Calculated properties

## GaNiO6Si2 (R3, No. 146), R3 atomic arrangement with 23% mixed pairs
DFT-HSE06 results
largest spin moment on one atom: 1.685 μB

## InBi (P4/nmm), +2.4% biaxial strain in the (110) plane, other dimensions held
mBEEF results
remark: doubtful: the k-mesh, or the interpolation on it, may be too coarse
density of states within about 0.2 eV of the Fermi level: 0.253 states/eV per atom
mean Fermi velocity: 5.707 10⁵ m/s

## stannite Cu2CdSnS4 (I-42m), -1% uniaxial strain along [110]
DFT-HSE06 results
volume: 21.4 Å³/atom

## Pd8Te (I4/mmm, No. 139), uniaxial strain ε = +0.75% along [110]
DFT-r2SCAN results
lattice constant a: 8.336 Å
lattice constant c: 4.051 Å
density: 11.55 g/cm³
mean distance to the nearest neighbour: 2.765 Å
shortest distance from Pd to its first shell of neighbours: 2.760 Å
longest distance from Pd to its first shell of neighbours: 2.851 Å